1. ScHfRuGa in P4mm: DFT-r2SCAN absolute value of the nuclear quadrupole coupling constant of hafnium 332 MHz, highest pure quadrupole resonance frequency of hafnium 71.2 MHz, principal EFG component Vzz at the Ru site 2.33 ×10²¹ V/m², ruthenium electric field gradient (EFG) asymmetry parameter 0.00, absolute value of the nuclear quadrupole coupling constant of ruthenium 26.0 MHz, highest pure quadrupole resonance frequency of ruthenium 7.79 MHz
2. NaBaFe2F9 in P21/c: r2SCAN+U absolute value of the nuclear quadrupole coupling constant of barium 31.7 MHz, highest pure quadrupole resonance frequency of barium 16.2 MHz
3. ZrVTe4 in C2/m: r2SCAN+rVV10 absolute value of the nuclear quadrupole coupling constant of vanadium 3.86 MHz, highest pure quadrupole resonance frequency of vanadium 0.767 MHz
4. CsCuPaTe3 in Cmcm: r2SCAN+rVV10 absolute value of the nuclear quadrupole coupling constant of copper 2.36 MHz, highest pure quadrupole resonance frequency of copper 1.22 MHz